First-principles data

formula	system	functional	remark	Zr 3d5/2 relative binding energy (substrate line set to zero) [eV]
OH-terminated m-ZrO2(-111) (4.5 bridging OH nm⁻²)	surface Zr atom (bonded to 6 O; 1.2 Å below the adsorbate-free surface's top heavy atom) beside the adsorbed product of the step O-H* + (O)2Zr(C5H5)(NMe2)* → (O)3Zr(C5H5)* + HNMe2 (earlier: ZrCp(NMe2)3 binds at O-H and loses NMe2 as HNMe2, then the grafted group loses NMe2 as HNMe2 to another O-H), θ = 0.75 nm⁻²	PBEsol ΔSCF on r2SCAN+rVV10 geometries	its lab check passed, but had no case like this; the product may have lower forms; less sure for a transition metal in a compound	0.51